{"compound": "InGaZnO4 in the amorphous state", "system": "Zn atom (bonded to 4 O; 3.60 Å from the defect) at an O vacancy holding two H (charge 0; as two H on metals; the missing O was bonded to 1 Ga and 2 Zn; nearest metals Zn at 1.5 Å, Zn at 2.7 Å, Zn at 2.8 Å, Zn at 3.5 Å and Ga at 3.5 Å)", "method": "LAK on r2SCAN geometries", "remark": "such values missed their lab check; a learned potential made the glass; the structure isn't a minimum in HSE06; includes a lasting rearrangement of the glass", "quadrupole coupling C_Q of ⁶⁷Zn [MHz]": 41.3}
{"compound": "CH4 adsorbed on α-cristobalite SiO2(101) with 4.9 F per nm²", "system": "coverage 0.61 per nm², intact", "method": "HSE06-D3//r2SCAN+rVV10", "remark": "not checked against measurements", "adsorption energy (negative if bound) [eV]": -0.16}
{"compound": "chlorine adatom on bare amorphous HfO2", "system": "coverage of 0.84 nm⁻²", "method": "r2SCAN+rVV10", "remark": "one small patch, and a learned potential made the glass", "deformation energy of the surface [eV]": 0.74, "interaction energy of the deformed adsorbate and surface [eV]": -2.60, "nonlocal dispersion term of the adsorption energy [eV]": -0.16, "zero-point energy change on adsorption [eV]": 0.03, "highest harmonic wavenumber of the adsorbate [cm-1]": 257}